Calculated properties

- a-Al2O3 slab with 7.2 surface OH per nm², reaction O-H* + Mo(NtBu)2(NMe2)2 → O-Mo(NtBu)2(NMe2)* + HNMe2 (Mo(NtBu)2(NMe2)2 = bis(tert-butylimido)bis(dimethylamido)molybdenum) at a full inhibitor layer of (dimethylamino)trimethylsilane (bound by SiMe3(NMe2) + H* → SiC3H9* + C2H7N; 2.7 per nm²), less one molecule per cell,, lateral cell area 1.11 nm², under 10 Pa of gas: transition-state theory on ωB97M-V//r2SCAN+rVV10 (remark: not checked against measurements; crowded by its periodic images; from a constrained structure, not a true saddle; one patch of a glass that a learned potential made; the slab has a lower form; the true top may be higher; with estimated vibrations) Arrhenius Ea of the reaction from the adsorbed state at 250 °C 0.70 eV, log10 of the forward rate constant from the adsorbed state (s⁻¹) at 250 °C 3.4
- Ge-I, substitutional Hf impurity (Hf_Ge): r²SCAN nearest-neighbor Hf-Ge distance (charge state 0) 2.64 Å, off-centre displacement of the Hf atom at charge 0 2.09 Å, nearest-neighbor Hf-Ge distance (charge state -1) 2.63 Å, off-centre displacement of the Hf atom at charge -1 2.17 Å
- amorphous InGaZnO4, O atom (neighbours Zn at 1.89 Å (which has 4 O), Zn at 2.03 Å (4 O), Zn at 2.04 Å (3 O), In at 2.45 Å (6 O); 2.59 Å from the defect) at an O vacancy (charge 0; the missing O was bonded to 1 In and 3 Zn; nearest metals Zn at 1.6 Å, Zn at 1.8 Å, In at 1.9 Å, Zn at 2.5 Å and Ga at 3.3 Å): HSE06 on r2SCAN geometries (remark: such values missed their lab check; a learned potential made the glass) C_Q(¹⁷O) -2.23 MHz, EFG tensor asymmetry 0.79
- Cu in No. 225, substrate-free layer, 0.76 nm thick, parallel to the (110) plane, 6 layers of atoms, upper face decorated with ordered nitrogen adatoms (5.5 nm⁻²), J ∥ [1-10], T = 300 K: RPBE on rescaled r2SCAN geometries (remark: not checked against measurements) ballistic Landauer conductance per width 4.05 G₀/nm, ballistic conductance normalised to cross-sectional area 0.402 ×10¹⁵ S/m², Sharvin conductance per unit area relative to the bulk value 0.360, (σ/τ)/(σ/τ)_bulk at equal constant τ 0.194, fraction of the adsorbate-free film's ballistic conductance along the same lattice direction 0.325
- hydroxylated m-ZrO2(001) slab with 7.5 bridge-bonded OH per nm² of surface, surface O atom (bonded to H and 2 Zr; level with the surface's top heavy atom; one of 4 alike): r2SCAN on r2SCAN+rVV10 geometries ground-state q_Bader(O) -1.30 e, Bader charge on core-ionised O, counting the hole's positive charge -0.85 e
- Cd-doped tetragonal (P42/nmc) Hf0.5Zr0.5O2 with Cd on 3.12% of cation sites and compensating vacancies on 1.56% of O sites, unstressed, disorder represented by a single Zr16Hf15CdO63 quasirandom cell: PBEsol (remark: the same calculation in r2SCAN+rVV10 missed its lab check) energy difference from the polar Pca2_1 phase, E − E(Pca2_1) 37.1 meV per formula unit
- interstitial hydrogen in amorphous indium gallium zinc oxide (In:Ga:Zn = 1:1:2), mean value over the sites: HISS (remark: a learned potential made the glass; not checked against measurements; some of its traps are shallow in r2SCAN, and may ionise in a larger cell) E(OH beside 2 trapped e⁻) − E(hydride) at charge -1 -0.24 eV
- bare W(110) slab, reaction MoCl5 → MoCl4* + Cl* at a full inhibitor layer of HCOOH (bound by HCOOH → CHO2* + ½ H2; 7.4 per nm²), lateral cell area 1.48 nm², under 10 Pa of gas: transition-state theory on r2SCAN+rVV10 (remark: not checked against measurements; from a constrained structure, not a true saddle; the inhibitors move aside, over an unknown barrier; the product can fall back, so it assumes a further step that takes 1 s; the top may be a constrained point on the way into the layer; with estimated vibrations) log10 of the net rate per site in s⁻¹ at 250 °C, ignoring competing reactions -4.9, log10 of the net rate per site in s⁻¹ at 400 °C, ignoring competing reactions -4.0, log10 of the net rate per site in s⁻¹ at 550 °C, ignoring competing reactions -5.4